Compound	Symmetry	System	Functional	Result
Mo4SSe7	P3m1	+0.8% biaxial strain in the (0001) plane	PBE+D3(BJ)	lattice constant a 3.287 Å; lattice constant c 25.21 Å; density 6.818 g/cm³; mean distance to the nearest neighbour 2.512 Å; shortest distance from Se to its first shell of neighbours 2.529 Å; longest distance from Se to its first shell of neighbours 2.538 Å
manganese nickel chloride (MnNi2Cl6)	-	nanosheet	DFT (PBEsol)	lattice constant a 3.479 Å; lattice constant b 18.09 Å; mean distance to the nearest neighbour 2.378 Å; height between the outermost atoms 2.772 Å
magnesium bismuth titanium oxide (MgBi2TiO6)	R-3	+1.5% biaxial strain in the (0001) plane	DFT (PBEsol)	lattice constant a 5.718 Å; lattice constant c 13.23 Å; density 7.796 g/cm³; mean distance to the nearest neighbour 2.070 Å; shortest distance from Bi to its first shell of neighbours 2.398 Å; longest distance from Bi to its first shell of neighbours 2.407 Å
Mn2SeTe	P2/m	-	r2SCAN meta-GGA	lattice constant a 3.993 Å; lattice constant b 3.993 Å; lattice constant c 5.635 Å; density 5.849 g/cm³; mean distance to the nearest neighbour 2.817 Å; β of the conventional cell 90.03 °
PbSnSeTe	P4/mmm	+3.6% biaxial strain in the (001) plane	DFT (PBE)	lattice constant a 4.643 Å; lattice constant c 6.268 Å; density 6.543 g/cm³; mean distance to the nearest neighbour 3.134 Å; shortest distance from Sn to its first shell of neighbours 3.134 Å; longest distance from Sn to its first shell of neighbours 3.283 Å
Pt4S3Se3Te2	Pm	-	DFT (PBEsol)	lattice constant a 5.064 Å; lattice constant b 3.749 Å; lattice constant c 12.97 Å; density 9.230 g/cm³; mean distance to the nearest neighbour 2.468 Å; β of the conventional cell 90.55 °
Na2MnNiO3	P212121	-	PBE+U	lattice constant a 6.306 Å; lattice constant b 6.324 Å; lattice constant c 9.518 Å
Gd2SeP	R-3m	+1% biaxial strain in the (0001) plane	DFT (PBEsol)	lattice constant a 4.059 Å; lattice constant c 19.78 Å; density 7.494 g/cm³; mean distance to the nearest neighbour 2.835 Å; shortest distance from Se to its first shell of neighbours 2.928 Å; longest distance from Se to its first shell of neighbours 2.928 Å